## Y3MoC3 in Cmcm
PBEsol results
K0: 121 GPa

## Y3PSe2 in P-3m1
PET-OMat-S (machine-learned potential) results
K0: 75 GPa

## Ag₃Sb in P6₃/mmc, hexagonal
PBEsol results
K0: 100 GPa

## Ti3Ni2Si4 in C2/m
MACE-MPA-0 (machine-learned potential) results
K0: 146 GPa

## ordered Cs₀.₅Na₂.₅Bi in P3m1, trigonal
LDA results
K0: 16 GPa

## RbLiCdTe₂ in I-4m2, tetragonal
r²SCAN results
K0: 20 GPa

## NiCu₂Al₃ in P4/mmm, tetragonal
PET-OMat-S (machine-learned potential) results
K0: 132 GPa

## Be₃HgTe₃S in R3m, rhombohedral
HSE06 results
K0: 60 GPa

## LaScO₃ (lanthanum scandate) in P-6m2, hexagonal
MACE-MPA-0 (machine-learned potential) results
K0: 111 GPa

## Bi₄STe₄Se in Cm, monoclinic
PET-MAD-S 1.6+D3(BJ) (machine-learned potential) results
K0: 30 GPa

## BaCaZn in P4/mmm, tetragonal
SevenNet-0 (machine-learned potential) results
K0: 18 GPa

## Zn₅SSe₂Te₂ in I-4m2, tetragonal
PBEsol results
K0: 61 GPa